Calculated properties

| compound | symmetry | case | functional | remark | result |
|---|---|---|---|---|---|
| tetragonal Ti$_{2}$WSi$_{2}$(201) surface | P4/mbm | - | r²SCAN | - | surface energy 2.35 J/m2 |
| TlPO3 | P-421c | - | HSE06 with spin-orbit coupling where it matters, at 300 K | - | density-of-states mass of the electrons in HSE06 1.39 mₑ |
| rhombohedral Zr$_{35}$Ti$_{36}$FeAl$_{36}$ | R$\bar{3}$m | - | r²SCAN | - | density 4.96 g/cm³; energy above competing phases 49 meV/atom; cohesive energy 5.00 eV/atom; states at Fermi level 0.90 per eV per atom |
| orthorhombic TlSn$_{2}$Se$_{3}$ | Immm | - | r2SCAN+rVV10 | - | energy of formation -0.43 eV/atom |
| trigonal AgC$_{2}$N$_{3}$ | P3$_{1}$21 | - | r2SCAN+rVV10 | - | shear modulus 5 GPa; Young's modulus 15 GPa |
| monoclinic Li$_{3}$CuMg$_{8}$In$_{4}$S$_{16}$ | Cm | - | derived from HSE06, and from the study of self-trapping (r2SCAN, with the carrier's self-interaction removed), with any spin-orbit correction | - | calculated band gap, with any spin-orbit shift, less the depth of the self-trapped hole's level 2.36 eV |
| orthorhombic SiS(100) surface | Pnma | - | r2SCAN+rVV10 | - | work function 4.01 eV |
| monoclinic Hg$_{2}$ZnSe$_{3}$ | Cc | interstitial Cl atom (Cl$_{\mathrm{i}}$) | a hydrogen-like model (on r2SCAN+rVV10's band mass) | a hydrogen-like estimate | defect's donor level, below the conduction-band bottom 0.00 eV; defect's deepest level, from the nearer band edge 0.00 eV |